Calculated properties

revPBE predicts that WMoTa2CN (Pm, No. 6) (1 + 1 superlattice) has an electronic density of states near the Fermi level (within about 0.4 eV) of 0.476 states/eV per atom.
MS2 predicts that AlPt2LaSi (P4/nmm, No. 129) has an electronic density of states near the Fermi level (within about 0.4 eV) of 0.535 states/eV per atom.